At the DFT-HSE06 level, Hf on La's site next to a vacancy of O in hexagonal La2O3 in P-3m1 (charge 0, spin 1/2, on the O site with 4 La at a mean 2.39 Å, about Cs symmetry, nucleus: La with 7 O at 2.37 to 2.88 Å, 3.75 Å from the atom with the most spin, mean of 2 alike) (remark: hardly checked against measurements for such a metal; this charge is never the stable one; the orbital term is left out, and may be large; the isotropic part lacks core polarization) shows an eigenvalue of the ¹³⁹La hyperfine interaction tensor with the smallest absolute value of -9.81 MHz, an intermediate-magnitude principal value of the HFC tensor A(¹³⁹La) of -15.8 MHz and a largest-magnitude principal value of the ¹³⁹La hyperfine tensor of -17.3 MHz.